DFT results

Task: estimate the SevenNet-0 (machine-learned potential) result for Ir3Cu (P4/mmm, no. 123).
Answer: shear modulus (VRH average) 54.61 GPa, Young's modulus (Voigt–Reuss–Hill average) 153.9 GPa, elastic stiffness coefficient c11 447.1 GPa, elastic stiffness coefficient c12 248.9 GPa, elastic stiffness coefficient c13 242.0 GPa and elastic stiffness coefficient c33 287.1 GPa

Task: estimate the LDA result for a (100)-oriented Cs2NbSeCl5 surface (I4mm, no. 107) (14.6 Å film).
Answer: theoretical bandgap 1.63 eV

Q: What does BEEF-vdW give for a (001)-oriented scheelite gadolinium vanadate surface (5.6 Å film)?
A: The EA is 4.50 eV.

Task: estimate the PBEsol+U result for a Pb substitutional on Sb in a sheet of CoSb2O3Br2 (12.5% Pb) (remark: not the ground state).
Answer: theoretical max. energy gap near EF 1.889 eV and theoretical energy gap between occupied and unoccupied states 0.000 eV

Task: estimate the HSE06 result for Hf substituting for Zr (14-fold site) in ZrCoSi2 (Immm) (1 in 8).
Answer: ΔE_sub 0.33 eV

Task: estimate the PBEsol result for Nb3Ru (Pm-3n, no. 223).
Answer: near-Fermi-level density of states (DOS, window half-width ≈ 0.4 eV) 0.768 states/eV per atom

Task: estimate the PBEsol result for InGa2BAs4 (R3m, no. 160) (remark: without LO-TO splitting).
Answer: highest optical phonon frequency at Γ 613 cm-1

Task: estimate the HSE06 result for a (11-20)-oriented BaCa2Br6 surface (P-31m, no. 162) (11.0 Å film).
Answer: ionization potential 7.78 eV

Task: estimate the MACE-MPA-0 (machine-learned potential) result for a neutral Ti antisite on the Zn site (site 5 of 5) in TiAg3Zn12 (P4/mmm, no. 123) (32-atom cell, from the pure elements).
Answer: defect formation enthalpy ΔHf 0.00 eV

Task: estimate the r2SCAN+SOC result for a neutral Rh antisite on the Mg site (next to 8 Mg and 2 Rh) in Mg9LaRh3 (P-1, no. 2) (26-atom cell, from the pure elements) (remark: doubtful: it includes the strain energy of another functional's geometry).
Answer: defect formation enthalpy ΔHf -0.75 eV

Task: estimate the OFR2 result for Ti3VO6 (R3, no. 146).
Answer: near-Fermi-level density of states (DOS, window half-width ≈ 0.4 eV) 0.432 states/eV per atom, spin polarisation near the Fermi level -38.16 % and largest single-site spin moment (m_max) 1.969 Bohr magnetons

Q: What does r2SCANh give for LaYSi2O7 (C2, no. 5) (remark: doubtful: it includes the strain energy of another functional's geometry)?
A: The energy relative to the composition-weighted average of Y2Si2O7 and La2Si2O7 in their C2/m forms is -3.094 meV atom⁻¹.

Task: estimate the PBEsol result for a Hg substitutional on Tl in a sheet of CaTlI3 (1 in 6).
Answer: ΔE_sub 1.47 eV

Task: estimate the LDA result for a neutral Sb monovacancy in Rb3K2AgSb2 (R-3m, no. 166) (32-atom cell, from the pure elements) (remark: doubtful).
Answer: defect formation enthalpy ΔHf 3.04 eV

Q: What does rVV10 give for a neutral In monovacancy (next to 1 Ga and 3 S) in InGaSSe (R3m, no. 160) (32-atom cell) (remark: doubtful)?
A: The net μ_spin per cell is 0.273 Bohr magnetons and the largest single-site spin moment (m_max) is 0.045 Bohr magnetons.

Q: What does PBEsol give for a (001)-oriented Y6Ru5Ag surface (Immm, no. 71) (14.3 Å film)?
A: The surface energy is 1.75 J m-2.

Task: estimate the SG4 result for a (001)-oriented SrZnCl4 surface (I4_1/a, no. 88) (7.1 Å film).
Answer: theoretical bandgap 4.51 eV

Q: What does r2SCAN+SOC give for Ca2PdPtIn (C2, no. 5) (remark: doubtful: it includes the strain energy of another functional's geometry)?
A: The energy relative to the composition-weighted average of Ca2Pt2In and Ca2Pd2In in their C2/c forms is -2.866 meV atom⁻¹.

Q: What does HSE06 give for the (001) face of barium bismuth oxyborate (BaBiBO4) (C2/m, no. 12) (12.8 Å film)?
A: The ⟨dNN⟩ is 1.748 angstrom, the vertical distance between the film's topmost and bottommost nuclei is 10.79 angstrom and the closest atom–atom distance is 1.364 angstrom.

Q: What does HSE06 give for Cd4SSeTe2 (I-42m, no. 121)?
A: The theoretical max. energy gap near EF is 1.356 eV and the theoretical energy gap between occupied and unoccupied states is 1.356 eV.

Task: estimate the HSE06 result for the (100) surface of RhAs (Pnma) (5.6 Å film) (remark: doubtful: it includes the strain energy of another functional's geometry).
Answer: surface energy 1.66 J m-2

Task: estimate the HSE06 result for a neutral Hg antisite on the Se site (next to 1 Mg and 3 Zn) in MgHgZnSe3 (P3m1, no. 156) (24-atom cell).
Answer: theoretical max. energy gap near EF 0.821 eV and theoretical energy gap between occupied and unoccupied states 0.113 eV

Q: What does PBEsol give for a neutral Cu interstitial in CsKAgSb (Ama2, no. 40) (32-atom cell, from the pure elements) (remark: doubtful)?
A: The defect formation enthalpy ΔHf is 1.77 eV.

Task: estimate the HSE06 result for an Ag substitutional on Mo in scheelite-type strontium molybdate (1 in 4).
Answer: theoretical energy gap between occupied and unoccupied states 1.572 eV, net μ_spin per cell 3 Bohr magnetons and largest single-site spin moment (m_max) 0.730 Bohr magnetons

Task: estimate the r2SCAN+rVV10 result for the (101) surface of IrIn2 (I4/mcm) (4.3 Å film).
Answer: near-Fermi-level density of states (DOS, window half-width ≈ 0.2 eV) 0.442 states/eV per atom

Q: What does HSE06 give for a neutral W vacancy (site 1 of 2) in W4Mo3 (C2/m) (28-atom cell)?
A: The near-Fermi-level density of states (DOS, window half-width ≈ 0.4 eV) is 0.430 states/eV per atom.

Q: What does r2SCAN+D3(BJ)-ATM give for LaAg2Al2 (P4/nmm)?
A: The near-Fermi-level density of states (DOS, window half-width ≈ 0.2 eV) is 0.584 states/eV per atom.

Task: estimate the BEEF-vdW result for a (10-11)-oriented Y3Pd3Ag2 surface (P6_3/mcm, no. 193) (11.0 Å film) (remark: doubtful: it includes the strain energy of another functional's geometry).
Answer: surface energy 1.20 J m-2

Task: estimate the LDA result for Sc4Ru3Pd (P4/mmm, no. 123).
Answer: near-Fermi-level density of states (DOS, window half-width ≈ 0.4 eV) 0.624 states/eV per atom

Q: What does r2SCAN give for a Bi substitutional on Hg in Cd2HgS3 (P1, no. 1) (1 in 6)?
A: The unit-cell parameter a is 5.941 angstrom, the cell length b is 7.261 angstrom, the c-axis lattice parameter is 8.397 angstrom, the average distance from the impurity site to the 4 nearest atoms is 2.719 angstrom and the volumetric strain based on volume per atom is 2.356 %.

Q: What does PBEsol give for the (010) surface of AuAg4Al (Cmmm) (12.5 Å film)?
A: The surface energy is 1.19 J m-2.

Task: estimate the r2SCAN result for a neutral B monovacancy in dolomite-type CaB2SnO6 (40-atom cell, from the pure elements).
Answer: defect formation enthalpy ΔHf 11.02 eV